Computed values

PET-OMat, by classical dynamics gives trigonal manganous ferrocyanide in P3̄1m, No. 162 (temperature: 1000) an average linear CTE (300–1000 K, MD with a universal MLIP) of 15.5 ×10⁻⁶ K⁻¹.